DFT results

PBEsol run on Ta4CN (space group P-3m1) finished: (ρλ)_ab = 12.13 10⁻¹⁶ Ω m², bulk resistivity × MFP, c direction = 9.761 10⁻¹⁶ Ω m², Poisson's ratio (Voigt–Reuss–Hill average) = 0.286, longitudinal sound velocity v_l (polycrystalline) = 5.501 km s⁻¹, transverse sound velocity v_t of the polycrystalline aggregate = 3.012 km s⁻¹, Θ_D (elastic) = 421.1 K
EV93 run on chalcopyrite magnesium silicon arsenide, shear strain of +1.8% between the [001] and [100] directions finished: ε_∞ (isotropic average) = 8.939, mean long-wavelength refractive index = 2.990
MS-PBEl run on SnPtS4 (space group P3m1), 1 + 1 superlattice finished: conduction-band effective mass = 0.56 m0
r2SCAN run on LiCo2GaO4 (space group I-42m) (remark: not the ground state) finished: ΔE_f = -1.62 eV/atom
PBEsol run on Mg2Hf5Zr3Zn2 (space group Imm2) finished: B_0 = 87 GPa
PBEsol run on Ba2Al3InSe4Te4 (space group Pm) finished: static k value = 11.0
PBEsol run on PdAuIn (space group Imma) finished: electronic density of states near the Fermi level (within about 0.2 eV) = 0.252 states/eV per atom, Voigt–Reuss–Hill shear modulus = 42.55 GPa, modulus of elasticity (Hill average) = 113.3 GPa, Poisson's ratio (Voigt–Reuss–Hill average) = 0.332, longitudinal sound velocity v_l (polycrystalline) = 3.853 km s⁻¹, transverse sound velocity v_t of the polycrystalline aggregate = 1.933 km s⁻¹
HSE06 run on SrCaHf3O8 (space group Cm) finished: calculated E_g = 5.89 eV
HSE03+SOC run on PtGeSi (space group P4/nmm) finished: calculated E_g = 0.00 eV
PET-OMat-S (machine-learned potential) run on Mn2CoZn (space group P4mm), 10 GPa (remark: without LO-TO splitting) finished: top zone-centre optical mode = 277 cm^-1
MS-PBEl run on Mo2AlRh (space group Cmmm) (remark: doubtful) finished: electronic density of states near the Fermi level (within about 0.2 eV) = 0.648 states/eV per atom, mean carrier speed at the Fermi energy = 4.683 10⁵ m/s
optB88-vdW run on Sc3NiAl3Si2 (space group P-62m) finished: electronic density of states near the Fermi level (within about 0.2 eV) = 0.468 states/eV per atom
SevenNet-0 (machine-learned potential) run on A15 trichromium silicide finished: softest optical mode frequency at q = 0 (negative if unstable) = 111.0 cm^-1
PBEsol run on CsNaZn2Sb2 (space group P-3m1) finished: harmonic average of the effective mass of holes over crystal directions = 0.104 m0, Voigt–Reuss–Hill shear modulus = 19.09 GPa, modulus of elasticity (Hill average) = 46.29 GPa, elastic stiffness constant C11 = 88.56 GPa, elastic stiffness constant C12 = 25.79 GPa
PBEsol run on La2ZnO2 (space group I4/mmm) finished: elastic stiffness constant C33 = 74.97 GPa, elastic stiffness constant C44 = 9.40 GPa, Poisson's ratio (Voigt–Reuss–Hill average) = 0.328, longitudinal sound velocity v_l (polycrystalline) = 3.833 km s⁻¹, transverse sound velocity v_t of the polycrystalline aggregate = 1.938 km s⁻¹, Θ_D (elastic) = 233.7 K
HSE06+BSE run on tetragonal BaO2 (space group I4/mmm) finished: electron–hole binding energy of the lowest direct excitonic state = 1.090 eV, 589 nm refractive index with excitonic contributions included = 1.910; vs measured: refractive index 1.775 (at 589 nm, middle principal value)